DFT results

According to r2SCAN, MgNi6Zn5 [Immm, no. 71] has a real part of the dielectric function at 633 nm of -8.2 and an ε″(633 nm) of 14.
According to r2SCAN, Rh6VZn [P4/mmm, no. 123] has a magnitude of C_Q(Zn) of 3.21 MHz and a highest zero-field quadrupole resonance frequency of the Zn nuclei of 0.964 MHz.
At the r2SCAN level, BiP4Y5 [R-3m, no. 166] shows a shear modulus μ of 53.0 GPa, an elastic modulus of 131 GPa, a Poisson's coefficient ν of 0.24, a calculated density of 5.29 g/cc, a bulk modulus under hydrostatic loading of 83.3 GPa and a universal anisotropic index of 0.52.
At the r2SCAN+rVV10 level, BaBi2In [C2/c, no. 15] shows a Fermi-level DOS including spin-orbit effects of 0.42 per eV per atom.
At the r2SCAN+rVV10 level, Cs5P3Si [Pnma, no. 62] shows a hole mass along the b-axis of 1.8 mₑ, an a-axis hole effective mass of 3.0 mₑ and a hole mass parallel to the c-axis of 7.1 mₑ.
According to r2SCAN, silver(I) metaphosphate (AgPO3) [P21/c, no. 14] has a zz component of the Ag electric-field-gradient tensor in its principal axis system of -12.2 ×10²¹ V/m², an asymmetry parameter of the electric field gradient at Ag of 0.18, a zz component of the P electric-field-gradient tensor in its principal axis system of -7.41 ×10²¹ V/m² and an asymmetry parameter of the electric field gradient at P of 0.64.
At the r2SCAN level, Ir5Ni2Ru2 [P-1, no. 2] shows a real part of the dielectric function at 633 nm of -29 and an ε″(633 nm) of 38.
According to r2SCAN, La3Pt4Zn4 [Immm] has a bulk modulus B of 102 GPa.
At the r2SCAN level, Ir8Rh2Ta [C2/m, no. 12] shows a reflectivity (450 nm) of 69 %, a reflectivity (550 nm) of 71 %, a reflectivity (633 nm) of 74 % and a reflectivity (650 nm) of 74 %.
According to r2SCAN, V2PtGa [P4/mmm] has a Ga 4p orbital occupancy per atom of 2.6 and a centroid of the occupied Ga 4p PDOS (E_F = 0) of -3.59 eV.
According to r2SCAN, AlOSc3 [Cmmm, no. 65] has an imaginary part of the interband dielectric function at 3 eV of 13 and an imaginary part of the interband dielectric function at 5 eV of 7.2.
At the r2SCAN level, TaW2 [Fmmm, no. 69] (remark: metallic, and in good metals electrons carry most of the heat) shows a Pugh's ductility index (B/G) of 2.50, a longitudinal sound velocity of 4.81 km/s, a sound velocity v_T (shear mode) of 2.46 km/s, a mean sound velocity v_m of 2.75 km/s, a Debye temperature θ_D of 322 K and a κ_min of 0.84 W/(m K).
According to r2SCAN, WC-type zirconium monosulfide has a Zr 4d orbital occupancy per atom of 3.1, a centroid of the occupied Zr 4d PDOS (E_F = 0) of -3.15 eV, a S 3p orbital occupancy per atom of 4.5 and a centroid of the occupied S 3p PDOS (E_F = 0) of -5.42 eV.
According to r2SCAN, Hf2ZrRh3 [P4/mmm] has a product of resistivity and electron mean free path along the least favourable axis of 17.0 ×10⁻¹⁶ Ω m².
At the r2SCAN level, half-Heusler FeSbTi shows a real part of the dielectric function at 633 nm of 12 and an ε″(633 nm) of 11.
According to r2SCAN, GdLiPt4 [F-43m, no. 216] has an unscreened Drude plasma frequency ħω_p of 4.91 eV, a localized surface plasmon resonance quality factor −ε_1/ε_2 at 633 nm of 0.34, a solar energy absorption of an opaque layer of 36 %, a visible light transmission (VLT) through a 10 nm film of 24 % and an avg. Im ε_inter for λ from 800 to 2500 nm of 39.
At the r2SCAN+rVV10 level, C12H18N2O2 [C2/c, no. 15] shows an average partial charge on carbon by Bader partitioning of 0.23 e, an average partial charge on hydrogen by Bader partitioning of 0.10 e, an average partial charge on oxygen by Bader partitioning of -1.23 e and an average partial charge on nitrogen by Bader partitioning of -1.06 e.
According to r2SCAN, Pt6RhSc [P4/mmm, no. 123] has an average volume per atom of 15.4 Å^3/atom.
At the r2SCAN+rVV10 level, La4As2Cl3 [P-3m1] shows a real part of the dielectric function at 633 nm of 1.6 and an ε″(633 nm) of 1.4.
At the HSE06 level, rhodium triammine trichloride (Rh(NH3)3Cl3) [P21/m, no. 11] shows a calculated minimum direct band gap of 4.41 eV and a calculated band-gap energy (incl. SOC) of 4.37 eV.
At the HSE06 level, Co5Mg2P3 [Cmc21, no. 36] shows a calculated band gap of 0.00 eV.
At the r2SCAN level, CaO4Sn2 [Imma, no. 74] shows an average atomic basin volume of calcium from Bader analysis of 12.2 Å3, an average atomic basin volume of tin from Bader analysis of 17.0 Å3 and an average atomic basin volume of oxygen from Bader analysis of 15.3 Å3.
According to r2SCAN, AgF8LiPd2 [Cmmm, no. 65] has an electron density-of-states effective mass of 2.3 mₑ, an effective density of states in the conduction band at 300 K of 9e+19 per cm³, a CB1–CB2 separation within the CBM spin channel of 0.58 eV, an effective hole mass of 2.1 mₑ, a density of states effective mass of holes of 6.5 mₑ and an effective DOS N_v (T = 300 K) of 4.2e+20 per cm³.
According to r2SCAN+rVV10, Cs3SbO4 [Pnma] has an electron density-of-states effective mass of 0.46 mₑ, an effective density of states in the conduction band at 300 K of 7.8e+18 per cm³, an energy difference between the first and second conduction bands of 0.69 eV, an effective hole mass of 5.4 mₑ, a density of states effective mass of holes of 5.6 mₑ and an effective DOS N_v (T = 300 K) of 3.3e+20 per cm³.